DFT results

| compound | system | theory | remark | bond dissociation energy at 0 K [eV] |
|---|---|---|---|---|
| gas-phase dissociation WO2Me2 → W(O)Me2 + O | - | B2GP-PLYP-D3(BJ)//ωB97X-D3(BJ) | not checked against measurements; a ground state's spin is unsure | 7.93 |
| the gas-phase dissociation BeCl → Be + Cl | - | r2SCAN-D4//ωB97X-D3(BJ) | not checked against measurements | 4.34 |
| gas-phase dissociation Ti(OEt)2 → Ti(OEt) + OEt | - | B2GP-PLYP-D3(BJ)//ωB97X-D3(BJ) | not checked against measurements; a ground state's spin is unsure; a structure keeps a stray imaginary mode | 5.11 |
| vapor-phase elimination of atomic Br from BrCN to give CN | parent molecule: cyanogen bromide | PBE0-D3(BJ)//ωB97X-D3(BJ) | not checked against measurements | 3.97 |
| gas-phase dissociation HfCl4(NMe3) → HfCl3(NMe3) + Cl | - | B2GP-PLYP-D3(BJ)//ωB97X-D3(BJ) | not checked against measurements | 5.19 |
| gas-phase dissociation nOctSH → CH3CH2CH2CH2CH2CH2CH2 + CH2SH | parent molecule: 1-octanethiol | r2SCAN-D4//ωB97X-D3(BJ) | not checked against measurements | 3.12 |
| the gas-phase dissociation MnCl(CO)2 → MnCl(CO) + CO | - | r2SCAN-D4//ωB97X-D3(BJ) | not checked against measurements | 0.86 |
| vapor-phase elimination of atomic I from SiClI3 to give SiClI2 | - | CCSD(T)//ωB97X-D3(BJ) | not checked against measurements | 2.84 |
| the gas-phase dissociation Ga(SH) → Ga + SH | - | CCSD(T)//ωB97X-D3(BJ) | not checked against measurements | 3.54 |
| gas-phase dissociation TiF(NMe2) → TiF + NMe2 | - | r2SCAN-D4//ωB97X-D3(BJ) | not checked against measurements | 3.48 |
| the gas-phase dissociation SnH2(OH)2 → SnH(OH)2 + H | - | PBE0-D3(BJ)//ωB97X-D3(BJ) | not checked against measurements | 2.94 |
| unimolecular gas-phase decomposition of NbO(NH2) to NbO + NH2 | - | B2GP-PLYP-D3(BJ)//ωB97X-D3(BJ) | not checked against measurements | 3.64 |
| the gas-phase dissociation IrOF4 → IrOF3 + F | - | ωB97M-V//ωB97X-D3(BJ) | not checked against measurements | 2.50 |
| gas-phase dissociation SiCl2(OEt) → SiCl2 + OEt | - | r2SCAN-D4//ωB97X-D3(BJ) | not checked against measurements; a structure keeps a stray imaginary mode | 3.11 |
| unimolecular gas-phase decomposition of PdO(OH) to PdO + OH | - | CCSD(T)//ωB97X-D3(BJ) | not checked against measurements | 2.86 |
| gas-phase dissociation Zr(OtBu)3 → Zr(OtBu)2 + OtBu | - | r2SCAN-D4//ωB97X-D3(BJ) | not checked against measurements | 5.17 |
| the gas-phase dissociation AlCl3(PH3) → AlCl3 + PH3 | - | r2SCAN-D4//ωB97X-D3(BJ) | not checked against measurements | 0.81 |
| the gas-phase dissociation GeEt2Cl2 → GeEtCl2 + C2H5 | - | r2SCAN-D4//ωB97X-D3(BJ) | not checked against measurements | 2.89 |
| vapor-phase elimination of atomic Br from TaCl2Br to give TaCl2 | - | PBE0-D3(BJ)//ωB97X-D3(BJ) | not checked against measurements; a ground state's spin is unsure | 4.06 |
| the gas-phase dissociation TiHCl → TiH + Cl | - | PBE0-D3(BJ)//ωB97X-D3(BJ) | not checked against measurements | 4.79 |
| gas-phase dissociation Si(O)HMe → Si(O)H + CH3 | - | PBE0-D3(BJ)//ωB97X-D3(BJ) | not checked against measurements | 3.50 |
| vapor-phase elimination of atomic H from C2HCl3 to give CCl2CCl | parent molecule: trichloroethylene | CCSD(T)//ωB97X-D3(BJ) | not checked against measurements | 4.72 |
| vapor-phase elimination of atomic Cl from TaCl5(OH2) to give TaCl4(OH2) | - | r2SCAN-D4//ωB97X-D3(BJ) | not checked against measurements | 3.87 |
| unimolecular gas-phase decomposition of TaCl4(O2CH) to TaCl4 + O2CH | - | ωB97M-V//ωB97X-D3(BJ) | not checked against measurements | 4.21 |
| the gas-phase dissociation CoF → Co + F | - | PBE0-D3(BJ)//ωB97X-D3(BJ) | not checked against measurements; a ground state's spin is unsure | 4.53 |
| gas-phase dissociation SiCl3(NHMe) → SiCl3 + NHMe | - | CCSD(T)//ωB97X-D3(BJ) | not checked against measurements | 4.51 |
| the gas-phase dissociation AsH2(vinyl) → AsH2 + C2H3 | - | ωB97M-V//ωB97X-D3(BJ) | not checked against measurements | 3.02 |
| vapor-phase elimination of atomic Cl from CoCl2 to give CoCl | - | PBE0-D3(BJ)//ωB97X-D3(BJ) | not checked against measurements | 4.25 |
| gas-phase dissociation O2 → O + O | parent molecule: oxygen | r2SCAN-D4//ωB97X-D3(BJ) | not checked against measurements | 5.50 |
| vapor-phase elimination of atomic F from MnF3 to give MnF2 | - | CCSD(T)//ωB97X-D3(BJ) | not checked against measurements | 3.05 |
| the gas-phase dissociation MoMeF4 → MoMeF3 + F | - | B2GP-PLYP-D3(BJ)//ωB97X-D3(BJ) | not checked against measurements | 4.10 |
| gas-phase dissociation MgH(OiPr) → MgH + OiPr | - | CCSD(T)//ωB97X-D3(BJ) | not checked against measurements | 4.36 |